compound, space group, system, theory, remark, result
zinc-blende gallium phosphide, No. 216, "Zn_{Ga}–V_{P} pair, defect charge +1, electron spin 1/2, point symmetry close to C_3v", r2SCAN on HSE06 geometries, this charge is never the stable one, sum of Ga atomic spin populations 0.72 electrons; sum of P atomic spin populations 0.24 electrons; sum of Zn atomic spin populations 0.04 electrons
wurtzite gallium nitride, -, "P_{N}–Nᵢ pair, Q = 0, S = 1/2, point group ~Cs", PBEsol on HSE06 geometries, -, sum of Ga atomic spin populations 0.10 electrons; sum of N atomic spin populations 0.36 electrons; sum of P atomic spin populations 0.54 electrons